Computed values

| Compound | Space group | System | Method | Remark | Result |
|---|---|---|---|---|---|
| Cr3N | P-6m2 | - | PET-OMat-S (machine-learned potential) | - | lowest q = 0 optical phonon frequency ν_opt (minus sign if imaginary) -96.30 cm-1 |
| BaAg2TiF8 | P2/m | -0.75% isotropic strain within the (100) plane | r²SCAN | - | calculated bandgap energy 2.1 eV |
| Tl2HfCl2Br4 | C2/m | - | PET-OMAD-S (machine-learned potential) | without LO-TO splitting | highest Γ-point phonon frequency 294 cm-1 |
| MgTiRu2 | P4/mmm | - | rSCAN | - | calculated bandgap energy 0.0 eV |
| NaMgHgSb | F-43m | - | PET-OMAD-S (machine-learned potential) | - | lowest q = 0 optical phonon frequency ν_opt (minus sign if imaginary) 64.65 cm-1 |
| La2RuGaSb | P4/mmm | - | r²SCAN | - | V/N 28 A^3/atom |
| BiSbAlS4Br | Cm | -1.6% isotropic strain within the (001) plane | MACE-MPA-0+D3(BJ) (machine-learned potential) | without LO-TO splitting | highest Γ-point phonon frequency 352 cm-1 |
| In4PSb3 | R3m | - | PET-OMAD-S (machine-learned potential) | - | lowest q = 0 optical phonon frequency ν_opt (minus sign if imaginary) 29.89 cm-1 |